formula, theory, remark, "standard deviation over sites of the lowest single-hop barrier, charge +1, from H on metal to a hydroxyl [eV]", "lowest single-hop barrier, standard deviation over sites (q = +1, H moves among the metals) [eV]"
an O vacancy holding one H in amorphous Al-Sn-Zn oxide (Al:Sn:Zn = 1:2:4), DFT-r2SCAN, a learned potential made the glass; not checked against measurements, 0.34, 0.69